Simulation summary

Task: estimate the RPBE//r2SCAN+rVV10 result for the etch reaction SnF4(s) + 2 pyridine(g) → SnF4(py)2(g) (py = pyridine) of bulk solid phase of SnF4 in I4/mmm (remark: only r2SCAN+rVV10 has a lab check's verdict).
Answer: overall reaction energy per atom removed -1.29 eV

Task: estimate the optB88-vdW//rev-vdW-DF2 result for IrO3 adsorbed on Ir(111) (remark: the same calculation in rev-vdW-DF2 missed its lab check on binding energies).
Answer: harmonic free energy of adsorption at 10 Pa (200 °C) -1.72 eV, harmonic free energy of adsorption at 10 Pa (300 °C) -1.44 eV and harmonic free energy of adsorption at 10 Pa (400 °C) -1.16 eV

Task: estimate the DFT (r2SCAN) result for TiN (titanium nitride) in Fm-3m (in tension along [221], other stresses relaxed) (remark: not checked against measurements; approximate; only a few wavevectors were tested).
Answer: true stress at the first instability (by a soft phonon) 45.5 GPa and engineering tensile strain at the first instability 12.5 %

Q: What does r2SCAN+rVV10 give for (Mg, Hf)-codoped w-AlN with Mg on 25% and Hf on 25% of cation sites (stress-free, one quasi-random Al24Mg12Hf12N48 cell, single domain)?
A: The clamped-ion piezoelectric constant e33 is -0.39 C/m², the internal-strain part of the piezoelectric constant e33 is 3.66 C/m² and the clamped-ion elastic constant C33 is 362 GPa.

Q: What does RPBE give for a single Cu adatom on the fcc Cu (111) surface (ideal cut) (remark: not checked against measurements)?
A: The formation energy (against the bulk) is 0.70 eV.

Q: What does HSE06 on r2SCAN+rVV10 geometries give for an antiparallel bilayer of HfS2 on H-MoTe2 in AbA CbA stacking (sites lettered from the bottom, anions in capitals, strained to a common lattice) (remark: not checked against measurements)?
A: The valence band maximum relative to the vacuum above (at K) is -5.344 eV, the share of the valence band maximum on layer 1 from the bottom is 100 %, the share of the valence band maximum on layer 2 from the bottom is 0.00 %, the conduction band minimum relative to the vacuum above (at M) is -5.010 eV, the share of the conduction band minimum on layer 1 from the bottom is 1 % and the share of the conduction band minimum on layer 2 from the bottom is 99 %.

Task: estimate the a collision-limit estimate on PBE0-D3(BJ) with Lindemann falloff result for the gas-phase reaction CH3CH(CH3)NCH2 → CH3CHNCH2 + CH3 (remark: not checked against measurements).
Answer: log10 of an upper bound on the rate constant in s⁻¹ (300 °C, in 100 Pa of N2) -7.7

Task: estimate the DFT (PBEsol) result for the band of the wag of SiH2 bonded to Si (mixed with the wag of H bonded to two Si; one mode per cell) at the reacting site after the step Si2H6(g) → Si2H5* + H* (at the two atoms of one dimer (bare Si and bare Si)) on adsorbate-free Si(001)-(2x1) (2.4 nm² cell) (remark: not checked against measurements; the product may have lower forms; rough, from few k-points).
Answer: infrared intensity (per cell, summed over both in-plane directions) 230 km/mol

Task: estimate the CCSD(T)//ωB97X-D3(BJ) result for the gas-phase dissociative ionization e⁻ + GeCl4 → GeCl3⁺ + Cl + 2 e⁻ (remark: not checked against measurements).
Answer: thermochemical threshold energy at 0 K 12.27 eV

Task: estimate the PBEsol ΔSCF on r2SCAN+rVV10 geometries result for a C atom (in C2H8NSi; bonded to 3 H and N; C-N 1.50 Å) of reacted SiH3(NMe2) (split into C2H8NSi (on O and Zn) and H (on Ga)) on bare amorphous InGaZnO4 (coverage 0.86 per nm²) (remark: its lab check passed, but had no case like this; one small patch, and a learned potential made the glass; other products may be lower).
Answer: core-level C 1s binding energy (from the vacuum level of the adsorbate-free surface, calibrated to one measured line) 291.73 eV

Task: estimate the DFT (r2SCAN) result for the (111)-plane intrinsic stacking fault in a random Ga0.75Al0.25As solid solution with the zinc blende structure (without segregation) (remark: this method missed its lab check).
Answer: fault energy 44.1 mJ/m²

Q: What does B3LYP-D4/C-PCM give for the first intermediate in the aqueous cleavage of the B-N bond of B(NH2)(OH)-NHB(NH2)2 (a cluster model of boron nitride) by HF with H3O⁺ (3 further explicit waters, etchant at 1 mol/L, its parts already together, associative path; at this point: adduct)?
A: The B-N distance (bond to the leaving group) is 1.510 Å, the B-F distance (new bond) is 1.444 Å and the angle between the new bond and the bond to the leaving group is 108 degrees.

Task: estimate the r2SCAN on r2SCAN+rVV10 geometries result for a vacancy on the O sublattice at the 180° ferroelectric domain wall on (100) in polar orthorhombic (Pca2₁) HfO2 (with the tetragonal pattern reversed and the polar layers in register, charge +2, defect at (0.25, 0.25, 0.25) of the non-polar parent's cell, 4-fold O site, one defect per 51 Å² of wall, wall moving with oxygen crossing the cation plane) (remark: not checked against measurements).
Answer: barrier for the same area of wall without the defect 0.090 eV

Task: estimate the DFT (r2SCAN) result for substitutional S on the Ru sublattice at the Σ7 (321)/[-111] STGB in CsCl-type RuAl (substituting for Ru 1.2 Å from the boundary plane, one solute atom per 1.00 nm²) (remark: not checked against measurements; the solute relaxes over 1 Å off that site).
Answer: segregation energy from a substitutional site in bulk RuAl (negative if bound) -1.38 eV

Task: estimate the r2SCAN+rVV10//rev-vdW-DF2 result for RhH(CO)* → Rh(CO)* + H* on Rh(111) (remark: the same calculation in rev-vdW-DF2 missed its lab check; the slab's lower magnetic state isn't used).
Answer: activation barrier from the adsorbed reactant 0.34 eV

Task: estimate the HSE06 ΔSCF on r2SCAN+rVV10 geometries result for a Cl atom (bonded to Mo, and to Zr of the surface; one of 2 alike) of intact adsorbed MoO2Cl2 on bare monoclinic-phase ZrO2 (-111) substrate (coverage 0.75 per nm²) (remark: not checked against measurements; at best metastable, as a reacted form is lower).
Answer: core-level Cl 2p3/2 binding-energy shift (relative to Cl bonded to Mo in gaseous MoO2Cl2) -2.91 eV